{"formula": "Hf₂Pd₄ZnAl", "sg": "P-3m1, #164", "xc": "r2SCAN", "mean atomic volume [Å³/atom]": 16.8}
{"formula": "Cs₂PaNp₂S₆", "sg": "C2/m, #12", "xc": "r2SCAN+rVV10", "maximum local spin magnetic moment μ_spin within a sphere [μ_B]": 3.61}
{"formula": "LaMn₂Ir₃", "sg": "P6/mmm, #191", "xc": "r2SCAN", "magnetic polarization J [T]": 0.77, "spin polarization at the Fermi level [%]": 15}
{"formula": "Ti₅In₂Sn", "sg": "I4/mmm, #139", "xc": "r2SCAN", "remark": "metallic, and in good metals electrons carry most of the heat", "Pugh's ratio B/G": 1.69, "v_l [km s⁻¹]": 5.37, "transverse elastic wave velocity v_t [km s⁻¹]": 3.09, "mean sound velocity v_m [km s⁻¹]": 3.43, "Debye temperature θ_D [K]": 385, "minimum phonon thermal conductivity [W/(m·K)]": 0.91}